{"compound": "RhAg₃Cl₆", "space_group": "P2₁/c", "method": "r²SCAN", "density [g/cm³]": 4.99, "energy above competing phases [meV/atom]": 14, "cohesive energy [eV/atom]": 2.91}
{"compound": "InPt₂La₂Ge₂Sb", "space_group": "Immm", "method": "r²SCAN", "density [g/cm³]": 9.48, "energy above competing phases [meV/atom]": 71, "cohesive energy [eV/atom]": 4.99, "states at Fermi level [per eV per atom]": 0.29}
{"compound": "BeO₂H₂", "space_group": "P4̄m2", "method": "r²SCAN+rVV10", "density [g/cm³]": 2.18, "energy above competing phases [meV/atom]": 124, "cohesive energy [eV/atom]": 4.58, "experimental value": "BeO2H2 (P212121): cohesive energy 517.98 kcal/mol, or 4.4924 eV per atom (single crystal, atomization enthalpy at 298.15 K); BeO2H2 (behoite (β), P212121): density 1.924 g/cm³ (synthetic)"}
{"compound": "NpO3", "space_group": "C2/c", "method": "r²SCAN", "density [g/cm³]": 6.71, "cohesive energy [eV/atom]": 6.19}
{"compound": "Ni2Pd2As3Te2", "space_group": "R3m", "method": "r²SCAN", "density [g/cm³]": 7.80, "energy above competing phases [meV/atom]": 75, "cohesive energy [eV/atom]": 3.66, "states at Fermi level [per eV per atom]": 0.52}
{"compound": "ThNiTe", "space_group": "P3̄m1", "method": "r²SCAN+rVV10", "density [g/cm³]": 8.41, "energy above competing phases [meV/atom]": 227, "cohesive energy [eV/atom]": 5.35, "states at Fermi level [per eV per atom]": 0.70}
{"compound": "Sn₂Rb₂O₃", "space_group": "R3̄m", "method": "r²SCAN", "density [g/cm³]": 4.65, "energy above competing phases [meV/atom]": -62, "cohesive energy [eV/atom]": 3.93}
{"compound": "HgCs₂I₄", "space_group": "P2₁/m", "method": "r²SCAN+rVV10", "density [g/cm³]": 4.90, "energy above competing phases [meV/atom]": -5, "cohesive energy [eV/atom]": 2.36}